Calculated properties

## Al1 C3 Cr2 Ta2 (space group P6₃/mmc, #194), -0.5% biaxial strain in the (0001) plane
PET-OMat-S (machine-learned potential) results
ΔE vs. the undeformed cell: 0.862 meV atom⁻¹
average of the two in-plane principal stresses (tension taken as positive): -2.396 GPa

## C3 Nb1 Ti2 W1 (space group Cm, #8), +2.4% biaxial strain in the (001) plane
PET-MAD-S 1.6 (machine-learned potential) results
ΔE vs. the undeformed cell: 17.11 meV atom⁻¹
average of the two in-plane principal stresses (tension taken as positive): 9.545 GPa

## N2 W1 Zr1 (space group P6̄, #174), -3% biaxial strain in the (0001) plane
MACE-MPA-0 (machine-learned potential) results
ΔE vs. the undeformed cell: 28.32 meV atom⁻¹
average of the two in-plane principal stresses (tension taken as positive): -14.18 GPa

## Bi2CN2O2 (space group P-3m1), -2.4% biaxial strain in the (10-10) plane
r²SCAN results
ΔE vs. the undeformed cell: 9.149 meV atom⁻¹
average of the two in-plane principal stresses (tension taken as positive): -3.761 GPa

## Al5As2Sb3 (space group R-3m), +2% uniaxial strain along [0001]
PET-OMat-S (machine-learned potential) results
ΔE vs. the undeformed cell: 0.354 meV atom⁻¹
tension-positive uniaxial stress: 0.442 GPa

## Al3 Co1 Mn2 (space group P4/mmm, #123), +3% biaxial strain in the (001) plane
GGA-PBEsol results
ΔE vs. the undeformed cell: 10.72 meV atom⁻¹
average of the two in-plane principal stresses (tension taken as positive): 2.569 GPa

## Hg4 S1 Se2 Te1 (space group R3m, #160), -1.5% biaxial strain in the (10-10) plane
r²SCAN results
ΔE vs. the undeformed cell: 2.573 meV atom⁻¹
average of the two in-plane principal stresses (tension taken as positive): -0.932 GPa

## As2 S3 Sb4 Te1 (space group Cm, #8), -0.8% uniaxial strain along [010]
r2SCAN+D3(BJ) results
ΔE vs. the undeformed cell: 0.361 meV atom⁻¹
tension-positive uniaxial stress: -0.549 GPa